DD-PBE0 on HSE06 geometries run on rutile GeO2 [P42/mnm], Y on Ge's site, charge 0, spin 1/2, about Cs symmetry, nucleus: Ge with 6 O at 1.83 to 1.96 Å, 1.96 Å from the atom with the most spin (remark: the isotropic part lacks core polarization) finished: isotropic hyperfine coupling A_iso of the ⁷³Ge nucleus = 6.49 MHz, ⁷³Ge axial hyperfine parameter b (defined by A∥ = a + 2b) = 0.17 MHz
DD-PBE0 on HSE06 geometries run on Ge (germanium), Fe_Ge center, at the measured lattice, charge -2, spin 2, about D2d symmetry, nucleus: Ge with 4 Ge at 2.44 to 2.46 Å, 3.97 Å from the atom with the most spin, mean of 8 alike (remark: the isotropic part lacks core polarization) finished: isotropic hyperfine coupling A_iso of the ⁷³Ge nucleus = -4.16 MHz, ⁷³Ge axial hyperfine parameter b (defined by A∥ = a + 2b) = -0.26 MHz